formula, space group, system, method, remark, ²⁹Si Fermi contact term [MHz], axial component b of the ²⁹Si hyperfine tensor (A∥ = a + 2b) [MHz]
4H-SiC, P63mc, "S on C's site next to a vacancy of Si, 4H polytype, charge 0, spin 1, on the hexagonal site of C and the hexagonal site of Si, about Cs symmetry, nucleus: Si with 4 C at 1.83 to 1.91 Å, 1.83 Å from the atom with the most spin, mean of 2 alike, the higher in isotropic coupling's size of 2 such", HSE06 hybrid DFT, the isotropic part lacks core polarization, 13.6, -0.50